Computed values

MACE-MPA-0 (machine-learned potential) gives orthorhombic GaAgSe$_2$ (Ama2) a relative energy E$_{rel}$ (reference: I$\bar{4}$2d ordering) of 59.98 meV atom⁻¹.